r2SCAN + spin-orbit coupling run on cubic AlAg₂Li [No. 225] (remark: not checked against measurements) finished: squared Drude plasma energy = 72.4 eV²
DFT (r2SCAN) run on Ni2ScAl [Fm-3m] (remark: not checked against measurements) finished: squared Drude plasma energy = 29.3 eV²
DFT (r2SCAN) run on hexagonal Cu₅Ca [No. 191] (remark: not checked against measurements) finished: squared Drude plasma energy (along a) = 31.0 eV², squared Drude plasma energy (along c) = 67.2 eV²
DFT (r2SCAN) run on FeB-type TiSi (remark: not checked against measurements) finished: squared Drude plasma energy (along a) = 5.83 eV², squared Drude plasma energy (along b) = 6.24 eV², squared Drude plasma energy (along c) = 6.03 eV²
DFT (PBEsol) run on NiAs-type NiBi [P63/mmc] (remark: not checked against measurements) finished: squared Drude plasma energy (along a) = 46.1 eV², squared Drude plasma energy (along c) = 33.4 eV²
RPBE run on trigonal CuNiSb₂ [No. 164] (remark: not checked against measurements) finished: squared Drude plasma energy (along a) = 40.7 eV², squared Drude plasma energy (along c) = 23.2 eV²
r2SCAN + spin-orbit coupling run on tetragonal SnP (remark: not checked against measurements) finished: squared Drude plasma energy (along a) = 77.8 eV², squared Drude plasma energy (along c) = 8.28 eV²
RPBE run on hexagonal PdLi [No. 187] (remark: not checked against measurements) finished: squared Drude plasma energy (along a) = 45.3 eV², squared Drude plasma energy (along c) = 11.3 eV²
DFT (r2SCAN) run on L12 ScAl₃ (remark: not checked against measurements) finished: squared Drude plasma energy = 35.2 eV²
RPBE run on full-Heusler Ga₂RhLi (remark: not checked against measurements) finished: squared Drude plasma energy = 50.6 eV²
DFT (r2SCAN) run on fcc Al (remark: not checked against measurements) finished: squared Drude plasma energy = 153 eV²
RPBE run on L12 Rh₃V (remark: not checked against measurements) finished: squared Drude plasma energy = 28.5 eV²
r2SCAN + spin-orbit coupling run on tetragonal Be₂Nb₃ [No. 127] (remark: not checked against measurements) finished: squared Drude plasma energy (along a) = 15.8 eV², squared Drude plasma energy (along c) = 27.2 eV²
RPBE run on L12 Al3Lu [Pm-3m] (remark: not checked against measurements) finished: squared Drude plasma energy = 36.6 eV²
DFT (PBEsol) run on B2 GaRu (remark: not checked against measurements) finished: squared Drude plasma energy = 57.0 eV²
DFT (r2SCAN) run on LuRh3B2 [P6/mmm] (remark: not checked against measurements) finished: squared Drude plasma energy (along a) = 7.96 eV², squared Drude plasma energy (along c) = 58.4 eV²